DFT results

| crystal | symmetry | case | functional | remark | change in the work of rigid separation from the pure host value, per boron atom [eV] | ideal cleavage strength (rigid separation) [GPa] | relative change in peak traction with respect to the pure crystal [%] |
|---|---|---|---|---|---|---|---|
| CoSi2 | Fm-3m | cleavage through a sheet of interstitial B in the (111) plane, fluorite-type structure, 2.05 B per nm² or 1 per 4 primitive cells of the plane, neutral cell, cut between atomic planes 1.53 Å apart, with Si outermost on both sides | DFT (r2SCAN) | not checked against measurements | -0.88 | 27.5 | -10.6 |